First-principles data

tetragonal NbGeSb in P4/nmm
functional: DFT-r2SCAN
plasma energy ħω_p: 2.17 eV
root-mean-square Fermi velocity: 3.88 ×10⁵ m/s
bulk resistivity × electron mean free path: 45.9 ×10⁻¹⁶ Ω m²
plasma frequency along the direction where it is lowest: 2.01 eV
ω_p,max: 2.24 eV
ρλ along the most favorable axis: 41.4 ×10⁻¹⁶ Ω m²

monoclinic Cs3TlSe3 in C2/m
functional: r2SCAN+rVV10
average Bader charge of Cs: 0.78 e
average Bader charge of Tl: 0.67 e
average Bader charge of Se: -1.01 e